DFT results

(100) Ca1 N2 surface in I4/mmm, #139, 5.4 Å film / PBE / mean NN distance 1.629 Å / separation of the film's two opposite outermost atomic planes 3.869 Å / shortest nearest-neighbor distance 1.194 Å
In1 Te1 in P63/mmc, #194, free-standing 2D crystal, 3 layers / PBE+D3(BJ) / mean NN distance 2.815 Å / thickness d from the bottommost to the topmost atom 23.11 Å / average spacing between adjacent layers 8.761 Å